DFT results

[vdW-DF3-opt1] TiAuNiGa (F4̄3m): calculated band-gap energy = 0.00 eV
[SevenNet-l3i5 (machine-learned potential)] Nb₇Pt (R3̄m): volume per atom = 18.1 Å³ per atom